Simulation summary

| crystal | space group | case | theory | result | experiment |
|---|---|---|---|---|---|
| In4GaAs3Bi2 | Imm2 | - | r²SCAN | crystal density 7.670 g/cm³; average distance from each atom to its closest neighbor 2.782 Å; unit cell dimension a 3.967 Å; b 5.858 Å; c lattice constant 21.83 Å; mean bond length between the Bi site and its 6 nearest neighbours 3.160 Å | - |
| Cu2MnSnS4 | Fmm2 | - | GGA-PBEsol | crystal density 4.545 g/cm³; average distance from each atom to its closest neighbor 2.304 Å; unit cell dimension a 7.652 Å; b 7.659 Å; c lattice constant 10.70 Å; mean bond length between the Sn site and its 4 nearest neighbours 2.452 Å | Cu2MnSnS4 (tetragonal, I-42m): density 4.343 g/cm³ (X-ray density) |
| Zr3Au3Zn3Al2Ga | P-1 | - | r²SCAN | crystal density 9.487 g/cm³; average distance from each atom to its closest neighbor 2.844 Å; unit cell dimension a 5.859 Å; b 9.045 Å; c lattice constant 9.230 Å; mean bond length between the Zr site and its 12 nearest neighbours 2.903 Å | - |
| SmS2 | Pbcm | - | rVV10 | crystal density 5.101 g/cm³; average distance from each atom to its closest neighbor 2.732 Å; unit cell dimension a 6.966 Å; b 7.628 Å; c lattice constant 5.256 Å; shortest Sm–X distance (X any atom) 2.785 Å | SmS2 (cubic): density 5.66 g/cm³ |
| La12Pb3Al | P4/mmm | - | r²SCAN | crystal density 7.424 g/cm³; average distance from each atom to its closest neighbor 3.555 Å; unit cell dimension a 5.055 Å; c lattice constant 20.27 Å; mean bond length between the Pb site and its 12 nearest neighbours 3.590 Å | - |
| AgAlSiTe2Se2 | C2 | C2-ordered, unlike-pair fraction 33% | HSE | crystal density 4.740 g/cm³; average distance from each atom to its closest neighbor 2.425 Å; unit cell dimension a 8.873 Å; b 10.52 Å; c lattice constant 13.54 Å; β angle of the conventional unit cell 106.7 deg | - |
| V6MnCo | Pm-3 | - | r²SCAN | crystal density 7.013 g/cm³; average distance from each atom to its closest neighbor 2.377 Å; unit cell dimension a 4.631 Å; mean bond length between the Mn site and its 12 nearest neighbours 2.587 Å | - |
| C12H12F4CuN2 | P-1 | - | r2SCAN+D3(BJ) | crystal density 1.918 g/cm³; average distance from each atom to its closest neighbor 1.203 Å; unit cell dimension a 6.374 Å; b 7.087 Å; c lattice constant 7.134 Å; mean bond length between the F site and its 3 nearest neighbours 1.934 Å | - |
| FeCdGe2As4 | I-4 | - | r²SCAN | crystal density 5.350 g/cm³; average distance from each atom to its closest neighbor 2.469 Å; unit cell dimension a 5.845 Å; c lattice constant 11.14 Å; mean bond length between the Fe site and its 4 nearest neighbours 2.445 Å | - |
| C10H34N4Li2O22P4 | P-1 | - | r2SCAN+D3(BJ) | crystal density 1.825 g/cm³; average distance from each atom to its closest neighbor 1.139 Å; b 6.625 Å; c lattice constant 15.50 Å; mean bond length between the Li site and its 5 nearest neighbours 2.093 Å | - |
| Hf8GaN4 | I4/m | - | r²SCAN | crystal density 12.92 g/cm³; average distance from each atom to its closest neighbor 2.268 Å; unit cell dimension a 11.11 Å; c lattice constant 3.233 Å; mean bond length between the Hf site and its 3 nearest neighbours 2.237 Å | - |
| TaPd6Bi | P4/mmm | - | r²SCAN | crystal density 13.08 g/cm³; average distance from each atom to its closest neighbor 2.755 Å; unit cell dimension a 4.001 Å; c lattice constant 8.158 Å; mean bond length between the Ta site and its 12 nearest neighbours 2.763 Å | - |
| PdNi2AuIn6 | Pm | - | r²SCAN | crystal density 9.495 g/cm³; average distance from each atom to its closest neighbor 2.707 Å; unit cell dimension a 5.482 Å; b 4.511 Å; c lattice constant 7.848 Å; β angle of the conventional unit cell 90.69 deg | - |
| Hf3TiRh4Si4 | P-1 | - | r²SCAN | crystal density 10.00 g/cm³; average distance from each atom to its closest neighbor 2.511 Å; unit cell dimension a 7.509 Å; b 7.515 Å; c lattice constant 8.324 Å | - |
| HfSiC2 | P-4m2 | - | r²SCAN | crystal density 7.328 g/cm³; average distance from each atom to its closest neighbor 1.997 Å; unit cell dimension a 3.301 Å; c lattice constant 4.797 Å; mean bond length between the Hf site and its 4 nearest neighbours 2.139 Å | - |
| Ti2InGe | P4/mmm | - | r²SCAN | crystal density 6.798 g/cm³; average distance from each atom to its closest neighbor 2.790 Å; unit cell dimension a 2.937 Å; c lattice constant 8.021 Å; mean bond length between the Ge site and its 12 nearest neighbours 2.806 Å | - |
| FeIrMnGa | F-43m | - | r²SCAN | crystal density 11.45 g/cm³; average distance from each atom to its closest neighbor 2.599 Å; unit cell dimension a 6.003 Å; mean bond length between the Mn site and its 8 nearest neighbours 2.599 Å | - |
| ThPb | R-3m | - | r²SCAN | crystal density 12.01 g/cm³; average distance from each atom to its closest neighbor 3.465 Å; unit cell dimension a 3.539 Å; c lattice constant 16.79 Å; shortest Pb–X distance (X any atom) 3.465 Å | ThPb (tetragonal, related to α-ThSi2, I41/amd): density 12.51 g/cm³ (X-ray density, X-ray powder diffraction) |
| FeRh2In | P4/mmm | P4/mmm order with 33% unlike pairs | GGA-PBEsol | crystal density 10.70 g/cm³; average distance from each atom to its closest neighbor 2.632 Å | - |
| Cd3InTa2Pd18 | I4mm | - | r²SCAN | crystal density 12.03 g/cm³; average distance from each atom to its closest neighbor 2.761 Å; unit cell dimension a 5.587 Å; c lattice constant 24.14 Å; mean bond length between the In site and its 12 nearest neighbours 2.839 Å | - |
| Zr3Co2Cu3 | P-62m | - | r²SCAN | crystal density 7.747 g/cm³; average distance from each atom to its closest neighbor 2.584 Å; unit cell dimension a 6.647 Å; c lattice constant 3.261 Å; mean bond length between the Zr site and its 12 nearest neighbours 2.852 Å | - |
| Na2SrBe2F8 | R-3m | - | HSE | crystal density 3.307 g/cm³; average distance from each atom to its closest neighbor 1.741 Å; unit cell dimension a 5.298 Å; c lattice constant 18.82 Å; mean bond length between the Na site and its 10 nearest neighbours 2.606 Å | - |
| Ti2Pt8Zn3InGa2 | I4/mmm | - | r²SCAN | crystal density 14.49 g/cm³; average distance from each atom to its closest neighbor 2.731 Å; unit cell dimension a 5.657 Å; c lattice constant 15.09 Å; mean bond length between the Pt site and its 14 nearest neighbours 2.918 Å | - |
| Cu2HgSiSeTe3 | P1 | - | GGA-PBEsol | crystal density 6.436 g/cm³; average distance from each atom to its closest neighbor 2.477 Å; unit cell dimension a 7.206 Å; b 7.240 Å; c lattice constant 8.515 Å; avg. 1NN shell distance (Cu site) 2.729 Å | - |